Computed values

formula & symmetry & method & result \\
\hline
Mg1 O7 V3 & Pnma, #62 & HSE06 hybrid DFT & calculated smallest direct gap 3.83 eV \\
Ga1 Mg1 Ni1 Ru1 & Pmmm, #47 & r2SCAN meta-GGA & product of resistivity and electron mean free path along the least favourable axis 18.8 ×10⁻¹⁶ Ω m² \\
Al3 Mn1 Y2 & P6$_{3}$/mmc, #194 & r2SCAN meta-GGA & fractional change in magnetic moment per fractional change in volume 0.61; bulk modulus (K) 79.0 GPa \\
Br3 Cu2 Rb1 & Cmcm, #63 & r2SCAN+rVV10 shifted to the HSE06 gap & direct absorption onset at α = 1 μm⁻¹ 3.61 eV; calculated onset–gap separation (E$_{onset}$ − E$_{gap}$) 0.21 eV; direct absorption onset at α = 10 μm⁻¹ 4.77 eV; 589 nm absorption coefficient due to k-conserving transitions 0.00 per μm; η$_{max}$ of an ideal 0.5 μm thick solar cell (direct transitions only) 1.0 % \\
Mg2 Pd1 Pt5 & Pbam, #55 & r2SCAN meta-GGA & ⟨q$_{Bader}$⟩(Mg) 1.66 e; ⟨q$_{Bader}$⟩(Pd) -0.31 e; ⟨q$_{Bader}$⟩(Pt) -0.60 e \\
Ge1 Rh1 Sr4 & C2/c, #15 & r2SCAN meta-GGA & average Bader volume of Sr 26.5 Å3; average Bader volume of Rh 41.7 Å3; average Bader volume of Ge 56.6 Å3 \\
Fe2 La5 & C2/c, #15 & r2SCAN meta-GGA & 5d orbital population per La atom (occupied states) 2.4; centre of gravity of the occupied La 5d states with respect to the Fermi energy -1.31 eV; 4f orbital population per La atom (occupied states) 0.2; centre of gravity of the occupied La 4f states with respect to the Fermi energy -1.04 eV; 3d orbital population per Fe atom (occupied states) 6.8; centre of gravity of the occupied Fe 3d states with respect to the Fermi energy -2.00 eV \\
Au5 Ga1 Zn6 & Cmmm, #65 & r2SCAN meta-GGA & 4p orbital population per Ga atom (occupied states) 3.1; centre of gravity of the occupied Ga 4p states with respect to the Fermi energy -4.25 eV \\
Co1 La6 Ni3 & P2$_{1}$/c, #14 & r2SCAN meta-GGA & average volume per atom 27.0 Å³/atom \\
Ag2 Ca1 F6 Pd1 & C2/m, #12 & r2SCAN meta-GGA & VB1–VB2 splitting 0.36 eV \\
Au1 Pd3 Sb6 Te2 & R-3, #148 & r2SCAN meta-GGA & wavelength of the reflectance dip 720 nm; reflectivity at the dip 58 % \\
As2 Hf6 V1 & P-62m, #189 & r2SCAN meta-GGA & absorption cross section per unit volume of a small sphere in water from 400 to 700 nm 14 μm²/μm³; absorption cross section per unit volume of a small sphere in water from 700 to 1350 nm 4.4 μm²/μm³ \\
C$_{12}$H$_{7}$Cl$_{4}$NO$_{2}$S & P-1, #2 & r2SCAN+rVV10 & ⟨q$_{Bader}$⟩(C) 0.06 e; ⟨q$_{Bader}$⟩(H) 0.17 e; ⟨q$_{Bader}$⟩(O) -1.39 e; ⟨q$_{Bader}$⟩(N) -1.46 e; ⟨q$_{Bader}$⟩(S) 3.20 e; ⟨q$_{Bader}$⟩(Cl) -0.22 e \\
Ba3 La1 Te6 Y2 & C2/m, #12 & r2SCAN+rVV10 & bulk modulus B$_{0}$ 47 GPa \\
Ni2 O6 Sc1 Ta1 & R3, #146 & r2SCAN+U & effective valence band density of states (300 K) 7.9e+20 cm⁻³; spacing between the uppermost valence band and the next one of like spin 0.00 eV; E$_{VBM}$ − E$_{VBM}$(opposite spin) 0.10 eV \\
AlN & Fm-3m & r2SCAN meta-GGA & average Bader volume of Al 3.2 Å3; average Bader volume of N 13.2 Å3 \\
Gd1 Lu1 S3 & Cmcm, #63 & r2SCAN meta-GGA & first-neighbor distance r(Lu–S) 2.61 Å; first-neighbor distance r(Gd–S) 2.73 Å \\
C$_{6}$H$_{14}$CuN$_{2}$O$_{6}$ & P2$_{1}$, #4 & r2SCAN+rVV10 & enthalpy of formation -0.58 eV per atom \\
P7 Sr1 & P2$_{1}$/c, #14 & r2SCAN meta-GGA & m$_{h}$* along b 1.0 mₑ; effective mass of holes at 15° to the a-axis 1.2 mₑ; hole effective mass at 15° from the normal to the ab plane 3.9 mₑ \\
F8 Fe1 Tc2 & P-1, #2 & r2SCAN+U shifted to the HSE06 gap & refractive index at 589 nm in a direction 38° from the b axis 1.81; index of refraction at 589 nm for light polarized 45° from the c-axis 1.89; 589 nm refractive index along an indicatrix axis inclined at 25° to a 2.49 \\
stannic fluoride & Cmmm, #65 & r2SCAN+rVV10 shifted to the HSE06 gap & direct absorption onset at α = 1 μm⁻¹ 5.84 eV; calculated onset–gap separation (E$_{onset}$ − E$_{gap}$) 0.07 eV; direct absorption onset at α = 10 μm⁻¹ 6.93 eV; 589 nm absorption coefficient due to k-conserving transitions 0.00 per μm; η$_{max}$ of an ideal 0.5 μm thick solar cell (direct transitions only) 0.0 % \\
Mo1 Ti1 & Pmmn, #59 & r2SCAN meta-GGA & average Bader volume of Ti 12.6 Å3; average Bader volume of Mo 19.5 Å3 \\
Co5 Pd1 Se8 & F-43m, #216 & r2SCAN meta-GGA & average volume per atom 17.9 Å³/atom \\
Na2 Np1 O6 Pd1 & R-3, #148 & r2SCAN meta-GGA & electron effective mass m* 5.20 mₑ \\